Simulation summary

Calculations on Si: silicon with 1 B and 3 O added, and 1 Si removed, in charge state −1, structure d5ddd0 with r²SCAN yield a total energy change from the initial state of -0.07 eV.